- CoPtNi3Al3 [Amm2, no. 38], under biaxial strain of +1.5% in the (010) plane: HSE06 calculated E_g 0.0 eV